First-principles data

transition-state theory on rev-vdW-DF2//r2SCAN+rVV10 gives the reaction O-H* + Mo(C6H6)2 → O-Mo(C6H6)(C6H6·H)* at a full inhibitor layer of bis(dimethylamino)dimethylsilane (bound by SiMe2(NMe2)2 + H* → SiC4H12N* + C2H7N; 2.1 per nm²), less one molecule per cell, on a-SiO2 with a surface OH coverage of 4.1 per nm² (supercell area 1.45 nm², p_gas = 10 Pa) (remark: not checked against measurements; a spectator ligand has slipped on or left its metal; one patch of a glass that a learned potential made; the reference layer relaxed to a lower form; the slab has a lower form; with estimated vibrations) an Arrhenius activation energy of the surface reaction starting from the adsorbed state at 250 °C of 1.86 eV, a log10 k_fwd (k_fwd in s⁻¹, adsorbed reactant) at 250 °C of -5.9 and a log10 of the backward rate constant (s⁻¹) at 250 °C of -0.7.